At the GW (G0W0 from HSE06) level, CsZn2BO3Cl2 [R32, no. 155] (-1% (0001) biaxial strain) shows a computed direct band gap of 7.493 eV.